DFT results

| formula | space group | functional | remark | hole effective mass (harmonic mean over directions) [m₀] |
|---|---|---|---|---|
| cubic SiGeO4 | #216 | DFT (PBEsol) | doubtful | 1.695 |